Simulation summary

* hydroxylated α-Al2O3(0001) (15.3 bridging OH/nm²), O atom (in a molecule with no bond to the surface; bonded to C; one of 3 alike) of intact adsorbed tricarbonyl(2,3-dimethylbutadiene)ruthenium, at a coverage of 0.73/nm²: r2SCAN ΔSCF on r2SCAN+rVV10 geometries (remark: its lab check passed, but had no case like this) O 1s core ionization energy (relative to the vacuum level of the surface with no adsorbate, calibrated using one experimental peak) 537.97 eV, O 1s binding energy shift relative to the substrate peak 3.73 eV, initial-state contribution to the O 1s core-level shift relative to the substrate peak 3.62 eV, final-state contribution to the O 1s core-level shift relative to the substrate peak 0.11 eV
* hydroxyl-covered m-HfO2(-111) with terminal OH at 2.3/nm², bridging OH at 2.3/nm² and H2O at 2.3/nm², surface O atom (bonded to H and Hf, and to Ti of the adsorbate; donating an H bond to O; 0.1 Å below the adsorbate-free surface's top heavy atom) beside the adsorbed product of the step O-H* + Ti(OiPr)4 → O-Ti(OiPr)3* + iPrOH, at a coverage of 0.76/nm²: HSE06 ΔSCF on r2SCAN+rVV10 geometries (remark: its lab check passed, but had no case like this; the product may have lower forms) O 1s core ionization energy (relative to the vacuum level of the surface with no adsorbate, calibrated using one experimental peak) 535.79 eV, O 1s binding energy shift relative to the substrate peak 1.07 eV